Simulation summary

compound & space group & system & method & remark & ²⁹Si A-tensor principal component of least magnitude [MHz] & middle principal silicon-29 HFC value by magnitude [MHz] & largest-magnitude principal value of the ²⁹Si hyperfine tensor [MHz] \\
\hline
β-silicon nitride & - & defect pair of a Si vacancy and interstitial O, charge -3, spin 1/2, about Cs symmetry, nucleus: Si with 4 N at 1.62 to 1.79 Å, 4.82 Å from the atom with the most spin & HSE & the isotropic part lacks core polarization & -1.94 & -2.23 & -2.93 \\
disilicon dinitride oxide & Cmc2$_1$ & Si vacancy, charge -1, spin 1/2, about C1 symmetry, nucleus: Si with 1 O at 1.63 Å and 3 N at 1.71 to 1.74 Å, 1.71 Å from the atom with the most spin, the lower in isotropic coupling's size of 2 such & HSE & this charge is never the stable one; the isotropic part lacks core polarization & 28.6 & 31.8 & 32.3 \\
silicon-I & - & Re at a substitutional site, charge 0, spin 1/2, about D2d symmetry, nucleus: Si with 4 Si at 2.35 to 2.36 Å, 4.52 Å from the atom with the most spin, mean of 4 alike & HSE & a mean over unlike nuclei or directions; the isotropic part lacks core polarization & 0.72 & 1.07 & 1.27 \\
zinc-blende Si$_{0.5}$Ge$_{0.5}$ & - & defect pair of a Si vacancy and interstitial H, an ordered alloy, charge -1, spin 1, about C3v symmetry, nucleus: Si with 4 Ge at 2.40 Å, 6.14 Å from the atom with the most spin, mean of 3 alike & HSE & the isotropic part lacks core polarization & -3.30 & -3.49 & -5.41 \\
4H-silicon carbide & - & interstitial Co, 4H polytype, charge +1, spin 1, about C3v symmetry, nucleus: Si with 4 C at 1.86 to 1.93 Å and 1 Co at 2.52 Å, 2.52 Å from the atom with the most spin, mean of 3 alike & HSE & the isotropic part lacks core polarization & -5.52 & -6.56 & -8.63 \\
α-quartz silica & - & defect pair of B at the Si position and Sn at the Si position, charge 0, spin 1/2, about C1 symmetry, nucleus: Si with 4 O at 1.60 to 1.62 Å, 3.44 Å from the atom with the most spin & HSE & the isotropic part lacks core polarization & 0.46 & 1.28 & 1.40 \\